Calculated properties

r²SCAN on HSE06 geometries gives Sc on Hf's site next to Si on Hf's site in HfO2 (Pca21) (charge 0, spin 1/2, about C1 symmetry, nucleus: Hf with 7 O at 2.01 to 2.65 Å, 2.65 Å from the atom with the most spin, mean of 2 alike) (remark: a lower, rearranged state exists; the electron may be partly the host's own; the isotropic part lacks core polarization) a ¹⁷⁷Hf Fermi contact hyperfine interaction of -6.72 MHz and an axial part (A∥ − A_iso)/2 of the ¹⁷⁷Hf hyperfine tensor of 0.17 MHz.